First-principles data

aminated monoclinic HfO2(001), with 3.8 bridging NH2 and 3.8 bridging OH per nm², band of the bend of OH bonded to three Hf (mixed with the twist of NH2 bonded to two Hf; the lower in wavenumber of 2 such; one mode per cell) at the reacting site after the step N-H* + HfCl4 → N-HfCl3* + HCl, 1.1 nm² cell by rev-vdW-DF2 (remark: such values missed their lab check in r2SCAN+rVV10; the product may have lower forms) => harmonic wavenumber 685 cm-1
cassiterite (stannic oxide), Nb–Ga defect pair (Nb(Sn)–Ga(Sn)), charge +1, spin 1/2, about Cs symmetry, nucleus: O with 1 Ga at 2.17 Å and 2 Sn at 2.19 to 2.21 Å, with the most spin by HSE => net p spin on the atom (in its PAW sphere) 0.719 electrons
amorphous ternary oxide containing indium and zinc in a mole ratio of 1 to 3, O atom (bonded to 2 In and 2 Zn; 3.00 Å from the defect) at an O vacancy holding one H (charge +1; as H on metal; the missing O was bonded to 1 In and 3 Zn; nearest metals Zn at 2.0 Å, Zn at 2.1 Å, In at 2.4 Å, Zn at 2.8 Å and Zn at 3.4 Å) by LAK on r2SCAN geometries (remark: such values missed their lab check; a learned potential made the glass) => quadrupole coupling C_Q of ¹⁷O 1.32 MHz
amorphous In-Ga-Zn oxide (In:Ga:Zn = 2:3:1), In atom (bonded to 6 O; 3.89 Å from the defect) at an O vacancy holding one H (charge +1; as H on metal; the missing O was bonded to 1 In, 2 Ga and 1 Zn; nearest metals Ga at 1.8 Å, Zn at 2.2 Å, In at 2.4 Å, Ga at 3.1 Å and Zn at 3.5 Å) by r²SCAN (remark: not checked against measurements; a learned potential made the glass; includes a lasting rearrangement of the glass; without the cell's charged background, about 0.2 eV higher per unit of positive charge; with the core hole its sign may differ) => initial-state In 1s binding-energy shift (relative to its element's mean in the defect-free film) -0.38 eV, initial-state In 1s binding-energy shift (relative to the same atom without the defect) -0.12 eV
conversion of [Hf(OH)6]²⁻ and C6H5NO2 to [Hf(C6H4NO2)(OH)5]²⁻ and H2O in the aqueous phase, ligand, in any protonation state: picolinate by ωB97M-V/SMD//B3LYP-D4 with 12 explicit outer waters plus a DLPNO-CCSD(T) correction found without them (remark: not checked against measurements, and ωB97M-V/SMD's mean absolute error on binding constants is 2.5 log units; a structure keeps a stray imaginary mode) => log10 of the equilibrium constant at 25 °C 6.0
N-terminated rock-salt TaN(111) / Si-terminated fluorite CoSi2(111) junction, listed bottom to top, common cell with 13:9 surface unit cells, peak strain 0.3%, successive crystals' close-packed directions rotated 14° by LAK + Landauer transport (remark: the same calculation in r2SCAN missed its lab check on sharp joins of pure metals; an idealized interface; a form of nearly equal energy has another resistance; a layer is distorted or partly rebuilt) => specific resistance 9.74 fΩ m², mean electron reflection probability (incident from the lower TaN) 94.4 %, mean electron reflection probability (incident from the upper CoSi2) 88.6 %, Landauer conductance per area 0.09390 ×10¹⁵ S/m²
α-cristobalite SiO2(101) with 4.9 single silanols per nm², band of the Si-O stretch of O bonded to Mo and Si (mixed with the Mo-O stretch of O bonded to Mo and Si; one mode per cell) at the reacting site before the step O-MoCl3(OH)* + H2O → O-MoCl2(OH)2* + HCl (earlier: MoCl5 binds at O-H and loses Cl as HCl, then H2O replaces the grafted group's Cl with OH, releasing HCl), 1.6 nm² cell by rev-vdW-DF2 (remark: not checked against measurements) => infrared intensity (per cell, field normal to the surface) 370 km/mol
ordered Ga0.75Al0.25P (P-43m), Si-on-Al substitution (Si(Al)), ordered alloy by HSE06 + a hydrogenic model with r2SCAN's band mass (remark: this method missed its lab check) => transition level above valence band (+1/0) 2.25 eV, transition level below conduction band (+1/0) 0.04 eV
HNMe2 adsorbed on fluorinated bixbyite In2O3(111), with 10.1 F per nm², adsorbed as the whole molecule, 0.56 per square nanometre by r2SCAN+rVV10 (remark: not checked against measurements; one of several forms of this termination) => adsorption energy (negative if bound) -1.81 eV
gallium(III) arsenide, Rh-on-Ga substitution (Rh(Ga)), total magnetic moment 2 μB for q = 0 and 3 μB for q = -1 by HSE (remark: the spin is unsure; the carrier changes its orbital on the way; from an extrapolated curve; such barriers missed their lab check, and real ones can be far lower) => classical capture barrier from the configuration-coordinate curves (hole capture at charge -1) 0.48 eV
short-circuited HfN(111)/Pca2_1-Hf0.5Zr0.5O2(001)/HfN(111) heterostructure with each electrode terminated by its N plane, 8 cation planes thick, ordered alloy, rock-salt HfN strained to fit the film, abrupt single-domain model, polarization counted from cubic fluorite, at the interface that the polarization points toward by r2SCAN+rVV10 (remark: not checked against measurements; the electrode is strained by up to 5.3%; an electrode reconstructed; the film reconstructed here) => areal density of contacts from the film's O to the electrode's Hf 3.8 per nm², shortest length of contacts from the film's O to the electrode's Hf 2.08 Å, mean length of contacts from the film's O to the electrode's Hf 2.13 Å, areal density of contacts from the film's Hf to the electrode's Hf 6.3 per nm², shortest length of contacts from the film's Hf to the electrode's Hf 3.17 Å, mean length of contacts from the film's Hf to the electrode's Hf 3.60 Å
Al(N(CH3)2)3* → Al(N(CH3)2)2* + N(CH3)2* step on RuAl(100), Al-terminated, with a preadsorbed Cl layer of 5.0 atoms nm⁻², supercell area of 1.61 nm² by harmonic transition-state theory on optB88-vdW//rev-vdW-DF2 (remark: the same calculation in rev-vdW-DF2 missed its lab check on clean surfaces' barriers; the layer rearranges into a higher form than its reference, and a lower one may exist; may be too fast, as any rise to the separated fragments isn't counted) => log10 of the forward rate constant in s⁻¹ (200 °C) -2.9, log10 of the forward rate constant in s⁻¹ (300 °C) -0.1, log10 of the forward rate constant in s⁻¹ (400 °C) 1.8